SnSi3CGe3 (Cm), -1.5% (001) biaxial strain by LAK -> calculated band gap 0.4 eV
KZnSb (P63mc) by PBEsol (remark: without LO-TO splitting) -> highest zone-center phonon frequency 204 cm-1
Ge3Ga2Te6 (R3m), -2% biaxial strain in the (0001) plane by rev-vdW-DF2 -> density of states within about 0.4 eV of the Fermi level 0.304 states/eV per atom, energy relative to the unstrained cell 5.795 meV/atom, mean in-plane stress, positive in tension -1.744 GPa
LaLuO3 (lanthanum lutetium oxide) (P21/m), under biaxial strain of +2% in the (001) plane, other dimensions fixed by PBEsol (remark: doubtful) -> hole mass (harmonic mean over directions) 2.696 m_e, energy relative to the unstrained cell 8.211 meV/atom
WMoN2 (P63/mmc), -1.5% biaxial strain in the (0001) plane by PET-OMat-S (machine-learned potential) -> energy relative to the unstrained cell 11.03 meV/atom, mean in-plane stress, positive in tension -11.80 GPa
RuPdNi2Ge4 (Pm), -0.75% biaxial strain in the (001) plane by PBE -> volume 15 Å³/atom
PdPt3SiGe3 (Pm), -1.5% (001) biaxial strain by PET-OMAD-S (machine-learned potential) -> energy relative to the unstrained cell 4.955 meV/atom, mean in-plane stress, positive in tension -3.423 GPa
CaSrO4 (I422), uniaxial ε_[001] = +3%, ε_⊥ = 0 by PBEsol -> energy relative to the unstrained cell 7.824 meV/atom, uniaxial stress, positive in tension 6.632 GPa